1. As12 Bi1 Ga13 (space group R3, rhombohedral): HSE calculated E_gap 1.06 eV
2. Ge2 Li2 O5 (space group Ccc2, orthorhombic): DD-RSH-CAM with spin-orbit coupling calculated E_gap 7.95 eV
3. B6 O12 Po1 (space group R3̄, rhombohedral): HSE calculated E_gap 2.93 eV
4. K3 Se4 V1 (space group P2₁2₁2₁, orthorhombic): HSE calculated E_gap 2.18 eV
5. Mg3Si4O10(OH)2 (space group P-1): HSE calculated E_gap 7.27 eV
6. Ca17 Cu1 Mo5 O36 Re1 (space group P1, triclinic): DD-r2SCANH with spin-orbit coupling calculated E_gap 2.14 eV
7. TlInO2 (space group R-3m): HSE calculated E_gap 1.36 eV
8. Hg6 N5 Ti8 (space group P3̄m1, trigonal): r²SCAN calculated E_gap 0.00 eV
9. Co1 I3 Ir1 N4 (space group Cmmm, orthorhombic): r²SCAN calculated E_gap 1.32 eV
10. Pt1 Ru2 (space group R3̄m, rhombohedral): r²SCAN calculated E_gap 0.00 eV
11. Ag3 Na1 O4 (space group Pm3̄n, cubic): HSE calculated E_gap 0.00 eV
12. Pr8CoV3O16(AsO4)4 (space group I-42m), start: r²SCAN: GW (G0W0 from r2SCAN) (remark: 4f levels left out) calculated E_gap 2.79 eV
13. Al1 B2 Lu1 O6 (space group R3̄, rhombohedral): HSE calculated E_gap 7.78 eV
14. Pr2ScNbO7 (space group Imma): HSE (remark: 4f levels left out) calculated E_gap 4.20 eV
15. Li1 O4 Tc1 (space group F4̄3m, cubic): r²SCAN calculated E_gap 4.04 eV
16. NaInS2 (space group R-3m): HSE06 with spin-orbit coupling calculated E_gap 2.81 eV; vs experiment: band gap 2.3 eV
17. Cd4 S7 (space group R3, rhombohedral): G0W0 with spin-orbit coupling calculated E_gap 2.41 eV
18. In1 O1 Ti2 (space group C2/m, monoclinic), spin-restricted: r²SCAN calculated E_gap 0.00 eV
19. Ga2 H4 Mg1 O8 Pb1 (space group Pm, monoclinic): HSE06+D3 calculated E_gap 3.34 eV
20. NaCu3S2 (space group I-42d): r2SCAN+rVV10 calculated E_gap 1.39 eV
21. Cd1 Cl10 Sr4 (space group I4/m, tetragonal): r2SCAN+rVV10 calculated E_gap 3.55 eV
22. In2 K1 Sc3 Se6 (space group C2/m, monoclinic): HSE calculated E_gap 1.07 eV
23. As2 Ge1 O12 Sr2 Te1 (space group C2/m, monoclinic): HSE calculated E_gap 5.08 eV
24. F6 Ge1 Sr1 (space group R3̄, rhombohedral): HSE calculated E_gap 8.52 eV
25. Mg1 Ni1 Pt4 Zn4 (space group P2₁/m, monoclinic): r²SCAN calculated E_gap 0.00 eV
26. Lu15TaW7TcO48 (space group P1): r²SCAN calculated E_gap 1.82 eV
27. Os4 Sc2 Ta1 Zr1 (space group P4/mmm, tetragonal): r²SCAN calculated E_gap 0.00 eV
28. Al1 Cr1 O6 V2 (space group R3, rhombohedral): HSE calculated E_gap 2.99 eV
29. In1 O4 V1 (space group Cmcm, orthorhombic): HSE calculated E_gap 4.71 eV
30. orthorhombic In₂W₃O₁₂: HSE calculated E_gap 6.15 eV
31. K1 Nb1 O2 (space group P6₃/mmc, hexagonal): r2SCANh calculated E_gap 1.88 eV
32. Cd1 P2 Si1 (space group Pca2₁, orthorhombic): HSE calculated E_gap 2.21 eV; vs experiment: Cd1 P2 Si1 (chalcopyrite, I-42d): band gap 2.1 eV (300 K)